Calculated properties

## Mo3Si in Pm-3n, Ti on Mo's site
r2SCAN meta-GGA results
remark: not checked against measurements
Ti impurity formation energy, referenced to bulk Ti and bulk Mo: -0.94 eV

## TiSi in #62, interstitial Pd (Pd_i)
r2SCAN meta-GGA results
remark: not checked against measurements
dissolution energy of Pd, referenced to bulk Pd: 3.14 eV

## PtAl2 in #225, Ag substitutional on Al (Ag_Al), chemical-potential range limited by precipitation of the pure elements or by vacancies forming spontaneously, without other compounds as competing phases
RPBE on r²SCAN geometries results
remark: not checked against measurements
defect formation energy of dissolved Ag, Pt-rich chemical potentials, bulk Ag reference: 0.20 eV
defect formation energy of dissolved Ag, Al-rich chemical potentials, bulk Ag reference: 1.52 eV

## OsAl in Pm-3m, Y on Al's site
PBEsol on r²SCAN geometries results
remark: not checked against measurements
Y impurity formation energy, referenced to bulk Y and bulk Al: 1.95 eV

## V2AlC in #194, interstitial Sn (Sn_i)
optB86b-vdW on r²SCAN geometries results
remark: not checked against measurements; it pushes an atom of Al off its site
dissolution energy of Sn, referenced to bulk Sn: 3.96 eV

## Zn interstitial in a-Na2Si2O5, charge 0 e, most stable site in each amorphous cell, cell-averaged
r²SCAN+rVV10 on r²SCAN geometries results
remark: not checked against measurements; a learned potential made the glass
dissolution energy relative to bulk Zn: 1.36 eV
solution energy relative to an isolated Zn atom: -0.32 eV

## Ru2Al3 in I4/mmm, interstitial Br, most stable site, Br next to 2 Al and 4 Ru, host Al displaced off the lattice sites, Br taken from Br2 gas
r2SCAN meta-GGA results
remark: not checked against measurements; the small cell strains the interstitial, raising its energy
solution energy E_sol excluding zero-point energy: 6.27 eV
dissolution energy including zero-point vibrational energy: 6.31 eV

## IrO2 in P42/mnm, interstitial I, most stable site, I next to 3 O and 1 Ir, host Ir displaced off the lattice sites, I taken from HI with release of H2
RPBE on rescaled r²SCAN geometries results
remark: not checked against measurements; the small cell strains the interstitial, raising its energy
solution energy E_sol excluding zero-point energy: 8.53 eV
zero-point-corrected dissolution energy (zero-point term from r²SCAN): 8.57 eV